Computed values

GeHf₂O₈Ti (Cm) | SevenNet-0 (machine-learned potential) | formation energy from the elements: -2.90 eV/atom
SrGaSO2 (P4/mmm) | PET-OMat-S (machine-learned potential) | elastic modulus C44: 5.92 GPa | Hill-averaged Poisson ratio: 0.381
MoS₃SeW (P3m1), -2.25% biaxial strain parallel to (0001) | PBE+D3(BJ) | unit cell dimension a: 3.110 Å | cell parameter along the c axis: 12.34 Å | theoretical density: 7.309 g/cc | average nearest-neighbor distance ⟨d_NN⟩: 2.412 Å | shortest S nearest-neighbour distance: 2.391 Å | largest S–ligand distance in the first coordination shell: 2.392 Å
GeLi₈O₈Si (Amm2), uniaxial [010] strain of -0.8% | GLLB-SC (remark: doubtful) | directionally averaged hole effective mass (harmonic mean): 2.894 m₀
Li4Fe4PAs3 (Amm2) | DFT-PBEsol | net magnetization: 0.08 μ_B/atom
TlGaSTe (Fmmm) | DFT-PBEsol | formation energy from the elements: -0.05 eV/atom
rock salt magnesium monosulfide | DFT (r2SCAN) | G_VRH: 58.33 GPa | Hill Young's modulus E_H: 141.2 GPa | elastic modulus C11: 153.9 GPa | elastic modulus C12: 44.69 GPa | elastic modulus C44: 60.96 GPa
As₂Ge₂STe₄ (R3m), +2% biaxial strain parallel to (0001) | rev-vdW-DF2 | out-of-plane strain ε_⊥ for the (0001) orientation: -1.918 %